Simulation summary

When ordered In0.5Al0.5N (space group #160) is calculated with DFT-PBEsol, the lattice constant a is 3.298 Å, the lattice constant c is 16.37 Å, the density is 5.485 g/cm³ and the mean distance to the nearest neighbour is 1.951 Å.